Simulation summary

| formula | symmetry | case | theory | heat of formation [eV per atom] |
|---|---|---|---|---|
| cubic KBa3GeSe3 | I-43m | no spin | DFT (r2SCAN) | -1.78 |